DFT results

PET-OMat-S+D3(BJ) (machine-learned potential) gives Ga3AlIn2N6 (P31m) a bulk modulus of 159 GPa.

PBEsol predicts that TaC (P-6m2) (on the lattice of TaN) has a bulk modulus of 393 GPa. Experimentally, unstrained TaC (Fm-3m) has a bulk modulus of 330 GPa.

PET-OMAD-S (machine-learned potential) predicts that Zr2RuNb2N5 (R3m) has a bulk modulus of 258 GPa.

PET-OMat-S (machine-learned potential) gives FePtNi6 (P4/mmm) a bulk modulus of 193 GPa.